SrZn2Al2 (Fmmm)
functional: SCAN
density of states N(E) averaged over approximately E_F ± 0.4 eV: 0.367 states/eV per atom

Sc3Ir3Co3Al2In (Imm2, No. 44)
functional: DFT-HSE06
density of states N(E) averaged over approximately E_F ± 0.4 eV: 0.173 states/eV per atom
mixing enthalpy with respect to F-43m ScIrCoAl and F-43m ScIrCoIn: 5.854 meV/atom

BeCuAgSnTe4 (I-4, No. 82)
functional: MS1
density of states N(E) averaged over approximately E_F ± 0.4 eV: 0.205 states/eV per atom

CaAu5 (F-43m)
functional: DFT (LDA)
density of states N(E) averaged over approximately E_F ± 0.4 eV: 0.348 states/eV per atom